DFT results

r²SCAN-D4//ωB97X-D3(BJ) gives gaseous ScHEt2 (name: diethylhydridoscandium) (remark: not checked against measurements) a vertical ionisation energy (VIE) of 7.96 eV, an adiabatic ionization potential of 7.32 eV, an EA (adiabatic, to the rearranged anion) of 0.48 eV and a VDE of the rearranged anion of 0.86 eV. optB88-vdW//rev-vdW-DF2 predicts that SiF overlayer on Ir(111) (surface cell area 1.03 nm²) (remark: the surface itself rearranges; at best metastable in rev-vdW-DF2; lies above a mixture of thinner and denser layers in rev-vdW-DF2) has a mean energy of formation per adspecies at a surface density of 14.5 nm⁻², relative to HF(g), SiH4(g) and H2(g) of -1.78 eV. HSE06 predicts that the P21/c monoclinic phase of Hf0.5Zr0.5O2 with Sr dopants at 9.38% of cation sites and charge-neutralizing O vacancies at 4.69% of sites (zero external stress, random alloy modelled by one Zr15Hf14Sr3O61 SQS) has a mean static k value at fixed strain of 18.9, a lowest principal static dielectric constant at constant strain of 16.4, an intermediate principal low-frequency dielectric constant at constant strain, ionic plus electronic of 19.2 and a maximum principal static dielectric constant, strain-clamped of 21.0. ωB97M-V/SMD//B3LYP-D4 predicts that the second intermediate in the aqueous cleavage of the Ge-O bond of GeH(GeH3)2-OH (a cluster model of germanium) by F⁻ (3 further explicit waters, etchant at 1 mol/L, associative path; at this point: adduct) has a WBI of the Ge–O bond to the leaving group of 0.23, a partial charge on the central Ge from IAO population analysis of 0.60 e, an intrinsic atomic orbital (IAO) charge of the departing oxygen of -0.79 e and a bond order (Wiberg) of the new Ge–F linkage of 0.45. HISS gives a Ge dangling bond back-bonded to three Ge atoms near the GeO2/Ge(001) interface (1.5 Å deep in Ge, measured from interface 2) (remark: one site in one model; the same calculation in HSE06 failed its lab check on Si and SiC) a Fermi energy relative to the Ge VBM at which charge states 0 and -1 are equally stable of 0.27 eV. CCSD(T)//ωB97X-D3(BJ) gives electron-impact ion-pair formation of Te⁺ and Cl⁻ from gas-phase TeCl (remark: not checked against measurements) a thermochemical threshold Eth(0 K) of 7.89 eV. r²SCAN with a full core hole gives an O atom (of a hydroxyl; neighbours Ga at 1.97 Å (which has 4 O), In at 2.24 Å (5 O), Zn at 2.31 Å (5 O); H at 0.966 Å; 0.97 Å from the defect) at interstitial H (charge +1; as a hydroxyl; nearest metals Ga at 2.4 Å, In at 2.6 Å, Zn at 2.8 Å, Ga at 3.2 Å and Zn at 3.3 Å) in InGaZnO4 in a low-density amorphous state at 4.75 g/cm³ (broadened by 1 eV, energy scale aligned to the experimental peak of ZnO) (remark: such values missed their lab check; a learned potential made the glass) an E_onset (O K-edge, σ = 0.25 Mb) of 532.81 eV, a centroid energy of the O K-edge absorption spectrum between 528 and 548 eV of 539.16 eV, an O K-edge NEXAFS peak position (1st of 4) of 535.0 eV, an energy of the 2nd of 4 maxima in the oxygen K-edge X-ray absorption spectrum of 538.0 eV, an O K-edge photoabsorption peak location (no. 3 of 4) of 540.6 eV and an O K-edge XAS peak position (4th of 4 peaks) of 546.6 eV. transition-state theory on rev-vdW-DF2//r²SCAN+rVV10 predicts that the reaction O-H* + HfCp2Me2 → O-Hf(C5H5)Me2* + CpH (HfCp2Me2 = bis(cyclopentadienyl)dimethylhafnium) on amorphous TiO2 surface bearing 4.1 OH groups per nm² (1.46 nm² supercell, gas pressure 10 Pa) (remark: this method missed its lab check on sticking probabilities; one patch of a glass that a learned potential made; with estimated vibrations) has a common logarithm of the forward reaction rate coefficient (per second, from the adsorbed state) at 250 °C of 2.0. RPBE//rev-vdW-DF2 gives AlF2I* → AlF2* + I* on the Al-terminated Al3Ti(110) surface an activation barrier relative to the adsorbed reactant of 0.22 eV and an apparent activation energy relative to the gas-phase reactant of -1.31 eV. HSE06 band edges on the r²SCAN+rVV10 line-up gives a shorted capacitor of wurtzite Al0.67Sc0.33N (0001) between Ti-ended TiN(111) electrodes (10 cation planes thick, ordered alloy with zigzag chains of the rarer cation, rock-salt TiN strained to fit the film, abrupt single-domain model) (remark: this method missed its lab check; the electrode is strained by up to 5.6%) an n-type SBH (polarization away from the interface) of 1.04 eV, a conduction-band offset from the electrode Fermi level (P toward the interface) of 2.13 eV, a hole Schottky barrier height with polarization pointing away from the interface of 3.25 eV and a hole Schottky barrier height with polarization pointing toward the interface of 2.16 eV. r²SCAN predicts that near-interfacial nitrogen vacancy in the Si2N2O/Si(001) system (0.2 Å into the Si from interface 1, total charge +2, reaction: H in the N vacancy → the vacancy + H on a nearby anion) (remark: one path at one site in one model; only H's modes are counted; not checked against measurements) has a ZPE correction to the forward barrier (H) of -0.056 eV, a zero-point energy contribution to the forward reaction barrier for deuterium of -0.040 eV, a ZPE correction to the reverse activation energy (H) of -0.178 eV, a ΔZPE of the reverse barrier with deuterium of -0.126 eV, a ZPE(final state) − ZPE(initial state), H isotope of 0.122 eV and a ΔE_ZPE (reaction, D) of 0.086 eV. r²SCAN+rVV10 predicts that a 5-layer stack of MoS2 in AbA BaB AcA CaC AcA stacking (anion positions in capital letters, lowest atomic plane first) (remark: not checked against measurements) has an Eb per interface of 22.30 meV/Å^2, an electrostatic potential jump from the vacuum below to the vacuum above of -57.0 mV and an OOP 2D polarization (positive when pointing up) of -0.505 pC/m. rev-vdW-DF2 predicts that the reaction RhH(PF3)4(g) + 1/2 Si2H6(g) → RhSi(s) + 4 PF3(g) + 2 H2(g) (remark: this method missed its lab check, putting depositions too far uphill) has a reaction energy (electronic) of 0.04 eV, a thermodynamic driving force as ΔG of reaction at 200 °C, each gas at 1 bar of -3.27 eV, a thermodynamic driving force as ΔG of reaction at 300 °C, each gas at 1 bar of -3.88 eV and a thermodynamic driving force as ΔG of reaction at 400 °C, each gas at 1 bar of -4.50 eV. rev-vdW-DF2 on r²SCAN+rVV10 geometries predicts that the reaction La-O + HF → La-F + H-O of one molecule with one La-O bond in LaAlO3 with an amorphous structure (one 2.79 Å bond, chosen for its low-lying saddle point, between the attacked La (bonded to 6 O) and the leaving O (bonded to 4 La, at 87°, 127° and 130° to the bond)) (remark: the same calculation in r2SCAN+rVV10 missed its lab check on reaction energies; a learned potential made the glass; other bonds change too; the search is unsure in glasses with a metal; the molecule falls apart with no barrier; the attacked bond doesn't fully break) has a reaction energy relative to the gas-phase molecule and the pristine glass (negative = exothermic) of -1.78 eV. r²SCAN gives CoSi2 (cobalt disilicide) [Fm-3m] (CaF2 prototype, tensile axis ∥ [100], constant hydrostatic P = 4 GPa, other σij relaxed, σ = ε = 0 under pressure alone) (remark: run without spin, though a magnetic state lies lower at the highest stress) a true axial stress σt under 1% tensile strain of 1.47 GPa, a true axial stress σt under 2.5% tensile strain of 3.45 GPa, a true axial stress σt under 5% tensile strain of 6.47 GPa, a true axial stress σt under 7.5% tensile strain of 9.27 GPa, a true axial stress σt under 10% tensile strain of 11.8 GPa and a true axial stress σt under 12.5% tensile strain of 14.0 GPa. HSE06 gives (Mg, Hf)-codoped w-GaN with Mg on 4.17% and Hf on 4.17% of cation sites (single-domain, fully relaxed Ga44Mg2Hf2N48 supercell, one special quasi-random structure) (remark: not checked against measurements) a piezoelectric tensor component e33 of 0.92 C/m², a piezoelectric tensor component e31 of -0.43 C/m², a piezoelectric tensor component e15 of -0.29 C/m² and a clamped-film piezoelectric coefficient e31,f of -0.69 C/m².